Computed values

| Formula | Symmetry | Case | Functional | Remark | Isotropic component of the aluminum-27 hyperfine interaction [MHz] | Axial part b of the aluminum-27 hyperfine interaction (A∥ = A_iso + 2b) [MHz] |
|---|---|---|---|---|---|---|
| AlN | - | (Hf_Al + Si_Al) complex, charge +1, spin 1/2, about C1 symmetry, nucleus: Al with 4 N at 1.87 to 1.95 Å, 3.26 Å from the atom with the most spin | PBEsol on HSE06 geometries | sensitive to the k-mesh; rough, as it's sensitive to the k-mesh; the isotropic part lacks core polarization | 21.5 | 1.23 |
| alpha-Al2O3 | No. 167 | Ni_i defect, charge +1, spin 1/2, about Ci symmetry, nucleus: Al with 6 O at 1.84 to 1.99 Å, 3.68 Å from the atom with the most spin, mean of 2 alike | r2SCAN on HSE06 geometries | the isotropic part lacks core polarization | 4.24 | 0.66 |